Mo(C6H6)2 adsorbed on bare Ru(0001) (coverage 0.99 per nm², intact) was studied in r2SCAN+rVV10 (remark: partly dissociated, with a bond stretched by over 18%; at best metastable, as a reacted form is lower in r2SCAN+rVV10), where its total Bader charge summed over the adsorbate atoms, net of nuclear charge equals -0.31 e and its adsorbate-induced work-function shift, Δφ equals -1.80 eV.
cyclo[CCCH2CHCCHCHCH2] adsorbed on Rh(211) was studied in rev-vdW-DF2, where its q_Bader(ads) equals -0.62 e, its ΔWF on adsorption, 1.07 nm² per adsorbate equals -0.66 eV and its wavenumber of the stiffest harmonic adsorbate mode equals 2976 cm⁻¹.
Within rev-vdW-DF2, MoF5 adsorbed on Mo(110) precovered with 7.1 F per nm² (1.12 nm² cell) (remark: the layer rearranges into a higher form than its reference, and a lower one may exist; it may split as it lands) is found to have a q_Bader(ads) of -1.41 e, a ΔWF on adsorption of 0.76 eV and a wavenumber of the stiffest harmonic adsorbate mode of 608 cm⁻¹.
the CHCHCCCH2CHC adsorbate on Ir(111) was studied in rev-vdW-DF2, where its q_Bader(ads) equals -0.79 e, its ΔWF on adsorption, 1.03 nm² per adsorbate equals -1.16 eV and its wavenumber of the stiffest harmonic adsorbate mode equals 3057 cm⁻¹.
Within r2SCAN+rVV10, CF2 on the silanol-free α-quartz SiO2(0001) surface terminated by Si–O–Si bridges (coverage 0.70 per nm², intact) is found to have a total Bader charge summed over the adsorbate atoms, net of nuclear charge of 0.00 e and a vacuum level shift upon adsorption of 0.01 eV.
Within r2SCAN+rVV10, SiH3(NMe2) adsorbed on aminated monoclinic HfO2(001), with 3.8 bridging NH2 and 3.8 bridging OH per nm² (coverage 0.95 per nm², intact) (remark: the surface is metastable, as it has a lower form) is found to have a total Bader charge summed over the adsorbate atoms, net of nuclear charge of 0.03 e and a vacuum level shift upon adsorption of -0.27 eV.
SiHCl3 adsorbed on fluorinated α-Al2O3(0001), with 15.3 bridging F per nm² (coverage 0.73 per nm², intact) was studied in r2SCAN+rVV10, where its total Bader charge summed over the adsorbate atoms, net of nuclear charge equals 0.02 e and its vacuum level shift upon adsorption equals -0.18 eV.
Within rev-vdW-DF2, Ti(HBr)(NH)Br3 on N/Ti-terminated TiN(100) is found to have a q_Bader(ads) of -1.02 e, a ΔWF on adsorption, 1.07 nm² per adsorbate of 0.78 eV and a wavenumber of the stiffest harmonic adsorbate mode of 3401 cm⁻¹.
Within rev-vdW-DF2, the CH2CHO adsorbate on W(110) is found to have a q_Bader(ads) of -1.10 e, a ΔWF on adsorption, 1.14 nm² per adsorbate of -0.39 eV and a wavenumber of the stiffest harmonic adsorbate mode of 3047 cm⁻¹.
SiH2Cl2 adsorbed on the clean Cu(111) surface (coverage 1.14 per nm², intact) was studied in r2SCAN+rVV10, where its total Bader charge summed over the adsorbate atoms, net of nuclear charge equals -0.22 e and its adsorbate-induced work-function shift, Δφ equals 0.07 eV.
Al(N(CH3)2) adsorbed on Al-terminated γ-TiAl(110) was studied in rev-vdW-DF2, where its q_Bader(ads) equals -0.71 e, its ΔWF on adsorption, 1.37 nm² per adsorbate equals -0.56 eV and its wavenumber of the stiffest harmonic adsorbate mode equals 2989 cm⁻¹.
H2S on bare C54-phase TiSi2(001) (coverage 0.64 per nm², intact) was studied in r2SCAN+rVV10 (remark: the thin slab distorts; the surface is metastable, as it has a lower form; at best metastable, as a reacted form is lower in r2SCAN+rVV10), where its total Bader charge summed over the adsorbate atoms, net of nuclear charge equals -0.02 e and its adsorbate-induced work-function shift, Δφ equals -0.28 eV.